DFT results

SiGe2N4 in Fd-3m by PBE+D2 (remark: doubtful: it includes the strain energy of another functional's geometry) => energy of mixing from Ge3N4 and Si3N4 in the Fd-3m structure 89.04 meV/atom